First-principles data

| compound | functional | remark | heat of reaction ΔH at 298 K [kJ mol⁻¹] |
|---|---|---|---|
| protolytic elimination of HCl from RhClF2 + HF to form RhF3 in the gas phase | CCSD(T)//ωB97X-D3(BJ) | the same calculation in ωB97M-V missed its lab check on transition metals' reaction enthalpies | 90.8 |
| gas-phase oxidative addition Ir(MeCp) + GeH4 → IrH(GeH3)(MeCp) | r²SCAN-D4//ωB97X-D3(BJ) | the same calculation in ωB97M-V missed its lab check on transition metals' reaction enthalpies; strong spin-orbit coupling is left out | -307.9 |
| formation of WBr4 and SiBrCl3 from WBr5 and SiCl3 via gas-phase abstraction | PBE0-D3(BJ)//ωB97X-D3(BJ) | the same calculation in ωB97M-V missed its lab check on transition metals' reaction enthalpies; strong spin-orbit coupling is left out | -191.1 |
| protolytic elimination of HI from Ta(OH)3I2 + H2O to form Ta(OH)4I in the gas phase | CCSD(T)//ωB97X-D3(BJ) | the same calculation in ωB97M-V missed its lab check on transition metals' reaction enthalpies | -2.8 |